compound	case	theory	remark	result
amorphous indium zinc oxide with an atomic In:Zn ratio of 5:1	O atom (neighbours In at 2.09 Å (which has 5 O), In at 2.12 Å (6 O), In at 2.20 Å (5 O), In at 2.39 Å (5 O); 2.7 Å from the defect) at interstitial H (charge -1; as H on metal; nearest metals In at 1.8 Å, In at 2.3 Å, In at 2.4 Å, In at 3.6 Å and In at 3.7 Å)	LAK on r²SCAN geometries	such values missed their lab check; a learned potential made the glass; usually not the lowest form at this charge; includes a lasting rearrangement of the glass	¹⁷O NMR quadrupolar coupling parameter C_Q -1.49 MHz; η_Q 0.62
amorphous 2:1:3 indium-gallium-zinc oxide	O atom (bonded to 1 In, 1 Ga and 1 Zn at 1.83 to 2.14 Å), melt-quench model no. 4, without defects	r²SCAN with semicore states	such values missed their lab check; a learned potential made the glass; the sign means little, as η is near 1	¹⁷O NMR quadrupolar coupling parameter C_Q 3.98 MHz
amorphous gallium zinc oxide with an atomic Ga:Zn ratio of 1:1	O atom (bonded to 3 Ga at 1.89 Å), melt-quench model no. 5, without defects	LAK on r²SCAN geometries	such values missed their lab check; a learned potential made the glass	¹⁷O NMR quadrupolar coupling parameter C_Q 4.43 MHz
amorphous In-Ga-Zn oxide (In:Ga:Zn = 2:3:1)	O atom (bonded to 1 In and 2 Ga; 3.01 Å from the defect) at an O vacancy (charge +2; the missing O was bonded to 1 In, 1 Ga and 1 Zn; nearest metals Zn at 2.3 Å, In at 2.4 Å, Ga at 2.6 Å, In at 3.0 Å and In at 3.2 Å)	LAK on r²SCAN geometries	such values missed their lab check; a learned potential made the glass; includes a lasting rearrangement of the glass	¹⁷O NMR quadrupolar coupling parameter C_Q 4.54 MHz